Computed values

Task: estimate the r²SCAN result for LiNa₂BiBr₆ (R3).
Answer: static ε_r 9